First-principles data

amorphous InGaZnO4 of low density (5.24 g/cm³), O atom (bonded to 1 In, 1 Ga and 1 Zn; to 1 In and 2 Ga without the defect; 2.16 Å from the defect) at an O vacancy (charge +2; the missing O was bonded to 1 Ga and 3 Zn; nearest metals Zn at 1.8 Å, Ga at 2.0 Å, Zn at 2.8 Å, Zn at 2.8 Å and In at 3.5 Å); HSE06 on r2SCAN geometries (remark: such values missed their lab check; a learned potential made the glass; includes a lasting rearrangement of the glass); oxygen-17 quadrupolar coupling C_Q: 5.41 MHz